Calculated properties

The band of the bend of OH bonded to Hf (the higher in wavenumber of 2 such; one mode per cell) at the reacting site before the step O-HfCl(OH)2* + H2O → O-Hf(OH)3* + HCl (earlier: HfCl4 binds at O-H and loses Cl as HCl, then H2O replaces the grafted group's Cl with OH, releasing HCl (twice)) on α-cristobalite SiO₂(101) slab bearing 4.9 single silanols (≡Si-OH) per square nanometer of surface (simulation cell of 1.6 nm²) was studied in rev-vdW-DF2 (remark: not checked against measurements; less sure, as it couples to atoms that were held), where its infrared band strength per cell for out-of-plane polarisation equals 3.4 km/mol.